At the DFT (r2SCAN) level, Lu8AsPS4 (space group Amm2) shows a ΔH$_f$ of -1.6 eV per atom. At the DFT (r2SCAN) level, In$_5$GaSb$_5$As (space group #156) shows a ΔH$_f$ of -0.2 eV per atom. At the DFT (PBEsol) level, YSc$_3$Sb$_3$Te (space group #71) (Immm order with 50% unlike pairs) shows a ΔH$_f$ of -1.1 eV per atom. At the DFT (PBEsol) level, RuCo$_4$Ni (space group #156) shows a ΔH$_f$ of 0.1 eV per atom. At the DFT (r2SCAN) level, Ca$_4$ZnSn$_2$ (space group #166) shows a ΔH$_f$ of -0.6 eV per atom. At the N12 level, SrLaZn$_2$Si$_2$ (space group #15) (remark: doubtful: it includes the strain energy of another functional's geometry) shows a ΔH$_f$ of -0.5 eV per atom. At the SevenNet-l3i5+D3(BJ) (machine-learned potential) level, C$_{20}$H$_{10}$F$_8$O$_4$ (space group #2) shows a ΔH$_f$ of -0.5 eV per atom. According to SevenNet-l3i5 (machine-learned potential), Ga$_7$AlP$_4$Sb$_4$ (space group #160) has a ΔH$_f$ of -0.2 eV per atom. According to rev-vdW-DF2, TiSnPtS$_6$ (space group #156) has a ΔH$_f$ of -0.8 eV per atom. At the DFT (r2SCAN) level, LiAgB$_2$S$_4$ (space group #82) shows a ΔH$_f$ of -0.6 eV per atom. According to DFT (PBEsol), Re$_4$Fe$_2$CoNi$_3$ (space group #99) has a ΔH$_f$ of 0.2 eV per atom. According to SevenNet-0 (machine-learned potential), CdPb$_3$S$_3$Se (space group #160) has a ΔH$_f$ of -0.5 eV per atom.